{"compound": "(11-20)-oriented rhombohedral Hf3N surface", "space_group": "R-3c, No. 167", "system": "11.0 Å thick film", "method": "r²SCAN", "work function [eV]": 3.3}
{"compound": "GaGe2Bi", "system": "(110) slab, around 8 angstroms thick, outermost bismuth swapped out for tin", "method": "WC", "work function [eV]": 4.3}